| formula | space group | system | functional | remark | relative energy vs. the P3m1 ordering with 25% heteroatomic pairs [meV per atom] |
|---|---|---|---|---|---|
| Al4TeSeS2 | P3m1 | P3m1 order with 0% unlike pairs | r²SCAN+D3(BJ) | doubtful: it includes the strain energy of another functional's geometry | 0.187 |